rhombohedral Ti3Si4C7 (R3m) by PET-OMat-S+D3(BJ) (machine-learned potential) => elastic constant C44 25.72 GPa, polycrystalline Poisson's ratio ν (Hill average) 0.336
tetragonal Ni4Fe5Mn (P4/mmm) by MEAM (force field) => elastic constant C44 77.46 GPa, polycrystalline Poisson's ratio ν (Hill average) 0.340
hexagonal PtSn2Ti6 (P-62m) by PET-OMat-S (machine-learned potential) => elastic constant C44 65.67 GPa, Γ-point frequency of the computational cell's topmost phonon branch 278.5 cm-1, polycrystalline Poisson's ratio ν (Hill average) 0.323, aggregate compressional wave velocity V_P 5.003 km/s, transverse elastic wave velocity in the polycrystal 2.558 km/s, Debye temperature from elastic constants 323.6 K
cubic ZnMoZrHf (F-43m) by GGA-PBEsol => elastic constant C44 59.28 GPa, polycrystalline Poisson's ratio ν (Hill average) 0.360, aggregate compressional wave velocity V_P 4.529 km/s, transverse elastic wave velocity in the polycrystal 2.116 km/s, Debye temperature from elastic constants 271.4 K
hexagonal Al3RuNb2 (P6_3/mmc) by HSE06 hybrid DFT => elastic constant C44 118.4 GPa, Γ-point frequency of the computational cell's topmost phonon branch 526.3 cm-1, polycrystalline Poisson's ratio ν (Hill average) 0.272, aggregate compressional wave velocity V_P 6.865 km/s, transverse elastic wave velocity in the polycrystal 3.845 km/s, Debye temperature from elastic constants 513.1 K
rhombohedral Ni9LuYMg (R3m) by SevenNet-0 (machine-learned potential) => elastic constant C44 47.82 GPa, Γ-point frequency of the computational cell's topmost phonon branch 313.3 cm-1, mixing enthalpy with respect to R3m MgY2Ni9 and R3m MgLu2Ni9 -5.512 meV atom⁻¹, polycrystalline Poisson's ratio ν (Hill average) 0.336, aggregate compressional wave velocity V_P 5.032 km/s, transverse elastic wave velocity in the polycrystal 2.503 km/s
CsRb3Au4 (R-3m) by PET-OMat-S (machine-learned potential) => elastic constant C44 7.03 GPa, polycrystalline Poisson's ratio ν (Hill average) 0.255, aggregate compressional wave velocity V_P 1.807 km/s, transverse elastic wave velocity in the polycrystal 1.036 km/s, Debye temperature from elastic constants 101.7 K
tetragonal TaNa2CsS4 (I-42m) by MACE-MPA-0 (machine-learned potential) => elastic constant C44 9.13 GPa, polycrystalline Poisson's ratio ν (Hill average) 0.309, aggregate compressional wave velocity V_P 3.193 km/s, transverse elastic wave velocity in the polycrystal 1.678 km/s, Debye temperature from elastic constants 178.3 K
tetragonal VGeSb (P4/nmm) by PET-OMat-S (machine-learned potential) => elastic constant C44 90.57 GPa, polycrystalline Poisson's ratio ν (Hill average) 0.219, aggregate compressional wave velocity V_P 5.620 km/s, transverse elastic wave velocity in the polycrystal 3.370 km/s, Debye temperature from elastic constants 427.7 K
rhombohedral BiAg3Ca4 (R-3m) by PET-OMat-S (machine-learned potential) => elastic constant C44 17.42 GPa, polycrystalline Poisson's ratio ν (Hill average) 0.291, aggregate compressional wave velocity V_P 3.273 km/s, transverse elastic wave velocity in the polycrystal 1.778 km/s, Debye temperature from elastic constants 196.1 K
rhombohedral Al3NiPt2 (R3m) by PET-OMat-S (machine-learned potential) => elastic constant C44 26.41 GPa, polycrystalline Poisson's ratio ν (Hill average) 0.425
tetragonal CaSr2BaSb2O (I4mm) by MACE-MPA-0 (machine-learned potential) => elastic constant C44 17.95 GPa, Γ-point frequency of the computational cell's topmost phonon branch 255.9 cm-1, mixing enthalpy with respect to I4mm BaSr3Sb2O and I4mm BaCa3Sb2O 49.06 meV atom⁻¹, polycrystalline Poisson's ratio ν (Hill average) 0.240, aggregate compressional wave velocity V_P 3.723 km/s, transverse elastic wave velocity in the polycrystal 2.176 km/s
rhombohedral ordered AlAs0.4Sb0.6 (R3m) by PET-OMAD-S (machine-learned potential) => elastic constant C44 26.12 GPa, polycrystalline Poisson's ratio ν (Hill average) 0.277, theoretical Vickers hardness (H_v, empirical model) 4.335 GPa, aggregate compressional wave velocity V_P 4.785 km/s, transverse elastic wave velocity in the polycrystal 2.658 km/s, Debye temperature from elastic constants 295.4 K
tetragonal ordered Sn0.125Ge0.625Si0.25 (I-4) by r2SCAN meta-GGA => elastic constant C44 65.23 GPa, polycrystalline Poisson's ratio ν (Hill average) 0.205, theoretical Vickers hardness (H_v, empirical model) 8.064 GPa, aggregate compressional wave velocity V_P 5.482 km/s, transverse elastic wave velocity in the polycrystal 3.340 km/s, Debye temperature from elastic constants 384.4 K
tetragonal Fe4Mn (I4/mmm) by PET-OMat-S (machine-learned potential) => elastic constant C44 112.3 GPa, polycrystalline Poisson's ratio ν (Hill average) 0.288, aggregate compressional wave velocity V_P 5.775 km/s, transverse elastic wave velocity in the polycrystal 3.151 km/s, Debye temperature from elastic constants 467.0 K
tetragonal SnCuPd (I4/mmm) by PET-MAD-S 1.6 (machine-learned potential) => elastic constant C44 38.95 GPa, polycrystalline Poisson's ratio ν (Hill average) 0.358, aggregate compressional wave velocity V_P 4.053 km/s, transverse elastic wave velocity in the polycrystal 1.906 km/s, Debye temperature from elastic constants 249.6 K
trigonal Al3Cu3Ir2 (P3m1) by SevenNet-0 (machine-learned potential) => elastic constant C44 18.29 GPa, polycrystalline Poisson's ratio ν (Hill average) 0.387, aggregate compressional wave velocity V_P 4.043 km/s, transverse elastic wave velocity in the polycrystal 1.735 km/s, Debye temperature from elastic constants 238.9 K
rhombohedral NiPt2Co (R-3m) by MACE-MPA-0 (machine-learned potential) => elastic constant C44 87.06 GPa, polycrystalline Poisson's ratio ν (Hill average) 0.320, aggregate compressional wave velocity V_P 4.780 km/s, transverse elastic wave velocity in the polycrystal 2.462 km/s, Debye temperature from elastic constants 343.1 K
rhombohedral ZnAgAu2 (R-3m) by SevenNet-l3i5 (machine-learned potential) => elastic constant C44 24.82 GPa, polycrystalline Poisson's ratio ν (Hill average) 0.443, aggregate compressional wave velocity V_P 3.175 km/s, transverse elastic wave velocity in the polycrystal 1.018 km/s, Debye temperature from elastic constants 132.9 K
tetragonal CuNi2Hf (I4/mmm) by PET-OMat-S (machine-learned potential) => elastic constant C44 91.36 GPa, polycrystalline Poisson's ratio ν (Hill average) 0.326, aggregate compressional wave velocity V_P 4.721 km/s, transverse elastic wave velocity in the polycrystal 2.399 km/s, Debye temperature from elastic constants 337.9 K
tetragonal ordered Cs1.5K0.5S (P-4m2) by GGA-PBEsol => elastic constant C44 4.15 GPa, polycrystalline Poisson's ratio ν (Hill average) 0.338, aggregate compressional wave velocity V_P 2.681 km/s, transverse elastic wave velocity in the polycrystal 1.325 km/s, Debye temperature from elastic constants 128.6 K
SiBiTe3 (P-31m) by SevenNet-0+D3(BJ) (machine-learned potential) => elastic constant C44 1.06 GPa, polycrystalline Poisson's ratio ν (Hill average) 0.384
tetragonal Ga2TiV2 (P4/mbm) by PET-MAD-S 1.6 (machine-learned potential) => elastic constant C44 130.6 GPa, Γ-point frequency of the computational cell's topmost phonon branch 342.8 cm-1, polycrystalline Poisson's ratio ν (Hill average) 0.230, aggregate compressional wave velocity V_P 6.482 km/s, transverse elastic wave velocity in the polycrystal 3.838 km/s, Debye temperature from elastic constants 517.3 K
rhombohedral Y4C2Te (R-3m) by PET-MAD-S 1.6 (machine-learned potential) => elastic constant C44 23.60 GPa, polycrystalline Poisson's ratio ν (Hill average) 0.248, aggregate compressional wave velocity V_P 4.637 km/s, transverse elastic wave velocity in the polycrystal 2.686 km/s, Debye temperature from elastic constants 310.9 K
tetragonal ordered Hg0.5Mg0.5Se (I-42d) by PET-OMat-S (machine-learned potential) => elastic constant C44 21.73 GPa, polycrystalline Poisson's ratio ν (Hill average) 0.343, aggregate compressional wave velocity V_P 3.394 km/s, transverse elastic wave velocity in the polycrystal 1.659 km/s, Debye temperature from elastic constants 181.1 K
rhombohedral SnPt2Zr2Si (R3m) by r2SCAN meta-GGA => elastic constant C44 64.40 GPa, polycrystalline Poisson's ratio ν (Hill average) 0.305, aggregate compressional wave velocity V_P 5.017 km/s, transverse elastic wave velocity in the polycrystal 2.659 km/s, Debye temperature from elastic constants 324.3 K
tetragonal CoCaF4 (I4_1/a) by MACE-MPA-0 (machine-learned potential) (remark: doubtful: the cell is unstable against strain in DFT) => elastic constant C44 23.30 GPa, polycrystalline Poisson's ratio ν (Hill average) 0.339, aggregate compressional wave velocity V_P 5.443 km/s, transverse elastic wave velocity in the polycrystal 2.686 km/s, Debye temperature from elastic constants 378.4 K
Zr4Nb4Ni (I4/mmm) by PET-OMat-S (machine-learned potential) => elastic constant C44 6.00 GPa, Γ-point frequency of the computational cell's topmost phonon branch 191.2 cm-1, polycrystalline Poisson's ratio ν (Hill average) 0.462, aggregate compressional wave velocity V_P 4.117 km/s, transverse elastic wave velocity in the polycrystal 1.094 km/s, Debye temperature from elastic constants 138.6 K
Ra4Mg4Sb3PH4 (P3m1) by PET-MAD-S 1.6 (machine-learned potential) => elastic constant C44 18.87 GPa, Γ-point frequency of the computational cell's topmost phonon branch 1020 cm-1, mixing enthalpy with respect to P3m1 RaMgPH and P3m1 RaMgSbH 3.757 meV atom⁻¹, polycrystalline Poisson's ratio ν (Hill average) 0.290, aggregate compressional wave velocity V_P 3.323 km/s, transverse elastic wave velocity in the polycrystal 1.808 km/s
rhombohedral Al12Ni3CoTa8 (R-3m) by EAM (force field) (remark: doubtful: it relaxed to a cell whose proportions differ from the given one's by over 8%) => elastic constant C44 33.85 GPa, Γ-point frequency of the computational cell's topmost phonon branch 452.0 cm-1, mixing enthalpy with respect to R-3m Ta2NiAl3 and R-3m Ta2CoAl3 -0.009 meV atom⁻¹, polycrystalline Poisson's ratio ν (Hill average) 0.367, aggregate compressional wave velocity V_P 4.454 km/s, transverse elastic wave velocity in the polycrystal 2.042 km/s
trigonal Ni2HfAs2 (P-3m1) by MACE-MPA-0 (machine-learned potential) => elastic constant C44 10.57 GPa, polycrystalline Poisson's ratio ν (Hill average) 0.404
tetragonal Au4Ti (I4/m) by r2SCAN meta-GGA => elastic constant C44 70.77 GPa, polycrystalline Poisson's ratio ν (Hill average) 0.383, aggregate compressional wave velocity V_P 3.651 km/s, transverse elastic wave velocity in the polycrystal 1.591 km/s, Debye temperature from elastic constants 208.2 K